With r2SCAN meta-GGA, we obtain for a Ga atom (bonded to 5 O; 3.54 Å from the defect) at an O vacancy (charge +2; the missing O was bonded to 2 Ga and 1 Zn; nearest metals Ga at 2.1 Å, Zn at 2.1 Å, Ga at 2.5 Å, Zn at 2.8 Å and Ga at 3.1 Å) in amorphous Ga-Zn mixed oxide with a molar Ga-to-Zn ratio of 2:1 (remark: not checked against measurements; a learned potential made the glass; includes a lasting rearrangement of the glass; without the cell's charged background, about 0.2 eV higher per unit of positive charge; with the core hole its sign may differ) an initial-state ΔBE(Ga 1s) vs. the Ga mean in the defect-free film of 0.34 eV and a ΔE_B(Ga 1s, initial state) with respect to the same site in the defect-free cell of 0.23 eV.